{"compound": "ordered Ba0.5Ca0.5Al2Ga2", "space_group": "#65", "method": "DFT (LDA)", "remark": "doubtful: it includes the strain energy of another functional's geometry", "formation energy referenced to the Cmmm phases of BaCaAl8 and BaCaGa8 [meV/atom]": -64.47}